DFT (LDA) gives a 4-monolayer-thick WS2 film stacked AbA/BcB/AbA/BcB from bottom to top (sites lettered from the bottom, anions in capitals) (remark: not checked against measurements) a spacing between the facing atomic planes of layers 1 and 2 (from the bottom) of 2.936 Å, a spacing between the facing atomic planes of layers 2 and 3 (from the bottom) of 2.941 Å and a spacing between the facing atomic planes of layers 3 and 4 (from the bottom) of 2.938 Å.

optB86b-vdW predicts that a 5-layer stack of BN in Ab Ca Ab Ca Ab stacking (sites lettered from the bottom, anions in capitals) (remark: not checked against measurements) has a spacing between the facing atomic planes of layers 1 and 2 (from the bottom) of 3.255 Å, a spacing between the facing atomic planes of layers 2 and 3 (from the bottom) of 3.247 Å, a spacing between the facing atomic planes of layers 3 and 4 (from the bottom) of 3.247 Å and a spacing between the facing atomic planes of layers 4 and 5 (from the bottom) of 3.255 Å.